Computed values

r2SCAN ΔSCF on r2SCAN+rVV10 geometries predicts that a Br atom (bonded to Hf; Br-Hf 2.56 Å; one of 2 alike) of intact adsorbed HfBr4 on a-SiO<sub>2</sub> with 2.1 OSiMe3/nm² and 2.1 OH/nm² (coverage 0.69 × 10¹⁴ cm⁻²) (remark: its lab check passed, but had no case like this; one small patch, and a learned potential made the glass; the surface is metastable, as it has a lower form) has a binding energy E<sub>b</sub> of the bromine 3d5/2 level with respect to the vacuum level of the surface without adsorbates (calibrated to one measured line) of 73.38 eV.

RPBE ΔSCF on r2SCAN+rVV10 geometries gives a Br atom (bonded to Ti, and to 2 Mo of the surface; one of 2 alike) of intact adsorbed TiBr4 on bare Mo(110) (coverage 0.89 per nm²) (remark: its lab check passed, but had no case like this; partly dissociated, with a bond stretched by over 18%; at best metastable, as a reacted form is lower) a Br 3d5/2 core-level binding energy (CLBE, Fermi-level reference, aligned to one measured peak) of 69.77 eV.

r2SCAN ΔSCF on r2SCAN+rVV10 geometries predicts that a Br atom (bonded to Br, and to Hf of the surface) of intact adsorbed Br2 on hydroxylated (-111) surface of monoclinic HfO<sub>2</sub> with 2.3 terminal and 2.3 bridging OH groups per nm² (coverage 0.76 × 10¹⁴ cm⁻²) (remark: its lab check passed, but had no case like this; less sure, as electrons probably drifted into a level that the hole pulls down) has a binding energy E<sub>b</sub> of the bromine 3d5/2 level with respect to the vacuum level of the surface without adsorbates (calibrated to one measured line) of 75.47 eV.